We ran r2SCAN+D3(BJ) on NbW3Se7Te (P3m1, No. 156) and found that its cell volume per atom is 21 Å3/atom.
We ran TM on LuInOSe2 (P4/nmm, No. 129) and found that its electron effective mass m* is 0.16 m_e.